Simulation summary

formula; symmetry; method; isotropic shear modulus μ (Hill approximation) [GPa]; modulus of elasticity (Hill average) [GPa]; elastic modulus C11 [GPa]; elastic modulus C12 [GPa]; elastic modulus C13 [GPa]; elastic modulus C33 [GPa]
trigonal Al1 N6 Sc5; #157; PET-MAD-S 1.6 (machine-learned potential); 71.14; 185.4; 225.7; 166.5; 88.58; 276.8